Calculated properties

Within r²SCAN, LaAlN2 (space group #122) is found to have a formation energy of -1.4 eV per atom.
Within r²SCAN, GeSi4 (space group #88) is found to have a formation energy of 0.0 eV per atom.
CsTiO2 (space group #122) was studied in r2SCAN+U, where its formation energy equals -2.5 eV per atom.
Within HSE, Ba2ZnS3 (space group Pnma) is found to have a formation energy of -1.9 eV per atom.